We ran r²SCAN on Mg4SSe2Te (C222) (-1.6% axial strain in the [001] direction) and found that its longest distance from S to its first shell of neighbours is 2.473 Å and its mean transverse strain is 0.657 %.
When LaNiAs (P63/mmc) is calculated with PET-OMat-S (machine-learned potential), the formation energy is -1.08 eV/atom.